Simulation summary

[r²SCAN+rVV10] Tl4Nd3TmS8 (R-3m): Tl 6s orbital occupancy per atom = 1.9, VBM-referenced center of mass of the occupied Tl 6s partial DOS = -4.54 eV, Tl 6p orbital occupancy per atom = 0.9, Nd 5d orbital occupancy per atom = 1.8, Tm 5d orbital occupancy per atom = 1.8, S 3p orbital occupancy per atom = 4.7
[r²SCAN] Cs6CdF8 (R-3): Cs 5p orbital occupancy per atom = 5.9, VBM-referenced center of mass of the occupied Cs 5p partial DOS = -5.44 eV, Cd 4d orbital occupancy per atom = 10, VBM-referenced center of mass of the occupied Cd 4d partial DOS = -4.77 eV, F 2p orbital occupancy per atom = 5.8, VBM-referenced center of mass of the occupied F 2p partial DOS = -0.73 eV